Calculated properties

BaO2 [C2/m]; r²SCAN; density: 5.651 g/cm³; lattice constant a: 7.845 Å; lattice constant b: 3.809 Å; β of the conventional cell: 119.0 °; mean distance from the Ba site to its 8 nearest neighbours: 2.767 Å [expt.: BaO2 (tetragonal, I4/mmm): density 5.43 g/cm³]